Computed values

Within DD-PBE0 on HSE06 geometries, the H interstitial complexed with the Fe interstitial (Hᵢ–Feᵢ) in c-silicon (charge 0, spin 3/2, about Cs symmetry, nucleus: Si with 4 Si at 2.34 to 2.35 Å, 4.83 Å from the atom with the most spin) (remark: the isotropic part lacks core polarization) is found to have an A_iso(²⁹Si) of -11.1 MHz and an anisotropic ²⁹Si hyperfine constant b (A∥ = a + 2b) of -1.87 MHz.